{"compound": "tetragonal Zr₂Hf₂C₃N", "space_group": "No. 139", "method": "WC", "density of states within about 0.4 eV of the Fermi level [states/eV per atom]": 0.192}
{"compound": "tetragonal La₂FeCoSi₂", "space_group": "No. 115", "system": "Fe_Si⁰ defect, 24-atom supercell", "method": "PBE", "density of states within about 0.4 eV of the Fermi level [states/eV per atom]": 0.780, "spin polarisation near the Fermi level [%]": -1.83, "net spin moment of the cell [μB]": 3.182, "largest spin moment on one atom [μB]": 2.362}
{"compound": "trigonal VZrCN", "space_group": "No. 156", "method": "PBEsol", "density of states within about 0.4 eV of the Fermi level [states/eV per atom]": 0.676, "spin polarisation near the Fermi level [%]": -1.59, "largest spin moment on one atom [μB]": 0.334}
{"compound": "W2Mo", "space_group": "P-3m1", "method": "vdW-DF-C09", "density of states within about 0.4 eV of the Fermi level [states/eV per atom]": 0.524}
{"compound": "hexagonal Pt₂Sn₃", "space_group": "No. 194", "method": "PBE", "remark": "doubtful", "density of states within about 0.4 eV of the Fermi level [states/eV per atom]": 0.289}
{"compound": "trigonal Si₂CGe", "space_group": "No. 156", "system": "V_Ge⁰ defect, 36-atom supercell", "method": "LDA", "density of states within about 0.4 eV of the Fermi level [states/eV per atom]": 0.171}
{"compound": "rhombohedral HfTi₄N₅", "space_group": "No. 166", "system": "Ti_Hf⁰ defect, 40-atom supercell", "method": "r2SCAN", "density of states within about 0.4 eV of the Fermi level [states/eV per atom]": 0.402}
{"compound": "Si3C2", "space_group": "R3m", "system": "B substituting for C (site 4 of 4), 25% B", "method": "PBEsol", "density of states within about 0.4 eV of the Fermi level [states/eV per atom]": 0.214}
{"compound": "Ta₂SeS₃", "system": "ultrathin sheet", "method": "PBEsol", "remark": "doubtful", "density of states within about 0.4 eV of the Fermi level [states/eV per atom]": 0.597}
{"compound": "monoclinic HfTiS₂Se₂", "space_group": "No. 6", "system": "Se_S⁰ defect (next to 2 Hf and 1 Ti), 24-atom supercell", "method": "PBE+D3(BJ)", "remark": "doubtful", "density of states within about 0.4 eV of the Fermi level [states/eV per atom]": 0.208}
{"compound": "orthorhombic Nb₂WMoS₈", "space_group": "No. 25", "method": "r²SCAN+D3(BJ)", "density of states within about 0.4 eV of the Fermi level [states/eV per atom]": 0.401}
{"compound": "orthorhombic HfTiSi₄", "space_group": "No. 38", "method": "PBEsol", "density of states within about 0.4 eV of the Fermi level [states/eV per atom]": 0.277}
{"compound": "hexagonal TiNbB₄", "space_group": "No. 191", "system": "Cl_B defect, 1 out of 16", "method": "r2SCAN", "density of states within about 0.4 eV of the Fermi level [states/eV per atom]": 0.289}
{"compound": "MoTe2", "space_group": "P21/m", "system": "Bi substituting for Te (site 2 of 4), 12.5% Bi", "method": "r²SCAN+D3(BJ)", "density of states within about 0.4 eV of the Fermi level [states/eV per atom]": 0.378}
{"compound": "hexagonal MoAs", "space_group": "No. 194", "method": "SCAN", "density of states within about 0.4 eV of the Fermi level [states/eV per atom]": 0.419}
{"compound": "tetragonal Sr₂ZrRuO₆", "space_group": "No. 87", "method": "MS2", "density of states within about 0.4 eV of the Fermi level [states/eV per atom]": 0.253, "spin polarisation near the Fermi level [%]": -97.73, "largest spin moment on one atom [μB]": 1.419}
{"compound": "orthorhombic Si₆C₅Ge", "space_group": "No. 25", "system": "Al_Si defect (site 3 of 4), 1 out of 24", "method": "r2SCAN", "density of states within about 0.4 eV of the Fermi level [states/eV per atom]": 0.050}
{"compound": "rock-salt HfN", "space_group": "Fm-3m", "method": "WC", "density of states within about 0.4 eV of the Fermi level [states/eV per atom]": 0.282}
{"compound": "orthorhombic TiGeSi", "space_group": "No. 43", "method": "LDA", "density of states within about 0.4 eV of the Fermi level [states/eV per atom]": 0.358}
{"compound": "rhombohedral ZrTiC₂", "space_group": "No. 166", "system": "W_Ti defect, 14.3% W-doped", "method": "WC", "density of states within about 0.4 eV of the Fermi level [states/eV per atom]": 0.215}
{"compound": "Ni3S4", "space_group": "I41/amd", "system": "Mg substituting for Ni (4-fold site), 1 in 12", "method": "LDA", "density of states within about 0.4 eV of the Fermi level [states/eV per atom]": 0.629}
{"compound": "K2OsBr6", "space_group": "Fm-3m", "method": "PBEsol", "density of states within about 0.4 eV of the Fermi level [states/eV per atom]": 0.454, "spin polarisation near the Fermi level [%]": -63.42, "largest spin moment on one atom [μB]": 1.396}
{"compound": "tetragonal Ca₂SnGe₂", "space_group": "No. 127", "system": "Sb_Ge defect, 25% Sb-doped", "method": "MS2", "density of states within about 0.4 eV of the Fermi level [states/eV per atom]": 0.336}
{"compound": "rock-salt ZrC", "space_group": "No. 225", "method": "rev-vdW-DF2", "density of states within about 0.4 eV of the Fermi level [states/eV per atom]": 0.155}